Simulation summary

Crystal; Space group; Method; Remark; Elastic Debye temperature [K]; experiment
MnTi3Ba2As4O2; Fmmm, No. 69; r2SCAN; doubtful; 280.4; -
intermetallic Mg2AgZnHg2; C2/m, No. 12; PET-MAD-S 1.6 (machine-learned potential); -; 170.8; -
In3P2Sb; Cm, No. 8; PET-OMAD-S (machine-learned potential); -; 237.2; -
cesium rhenium oxide (Cs3ReO4); I-42m, No. 121; LDA; -; 172.6; -
calcium tungstate; P2/c, No. 13; PBEsol; -; 336.0; CaWO4 (tetragonal, I41/a): Debye temperature 349.1 K (293 K, from elastic constants, Hill average of single-crystal elastic constants)
intermetallic Au2AgCu; P4/mmm, No. 123; PBEsol; -; 202.4; -
CdSiF6; R-3, No. 148; HSE03; -; 312.9; -
intermetallic Ti2CuSn; P4/mmm, No. 123; PBEsol; -; 364.9; -
intermetallic MoPt2Ni2; C2/m, No. 12; HSE06; -; 370.9; -
magnesium gold nitride (Mg2AuN); R3m, No. 160; PBEsol; -; 313.0; -
MgCd3Hg2S6; P3m1; PBEsol; -; 204.1; -
cesium silver bromide (Cs3AgBr4); Pm-3m, No. 221; PBEsol; -; 117.3; -
AlIn3P2Sb2; Cmm2, No. 35; PBEsol; -; 252.5; -
intermetallic HfPt5; Cmmm, No. 65; PBEsol; -; 290.6; -
platinum iridium silicide (Pt3IrSi2); P-4m2, No. 115; r2SCAN; -; 338.9; -
intermetallic CaLiAuAl; Cmc21, No. 36; PBEsol; -; 238.7; -
Na2HgSnSSe3; Cm; PBEsol; -; 109.1; -
rubidium silver hydride (RbAgH3); I4/mmm, No. 139; PBEsol; -; 206.8; -
intermetallic Ta2HfW5; Pmm2, No. 25; PBEsol; -; 273.7; -
silver aluminum telluride; P-4m2, No. 115; rVV10; -; 177.3; -
scandium oxysulfide; P-3m1, No. 164; r2SCAN; -; 640.2; -
Zn2MgS2Se; I-4m2, No. 119; PBEsol; -; 309.9; -
rubidium actinium sulfide (RbAcS2); P63/mmc, No. 194; HSE06; -; 209.7; -
intermetallic NbPt; P4/mmm, No. 123; HSE06; -; 395.1; -